Simulation summary

Calculations on Mg4Pd3Cd (R-3m) with PET-MAD-S 1.6 (machine-learned potential) yield a V/N of 16.7 A^3/atom.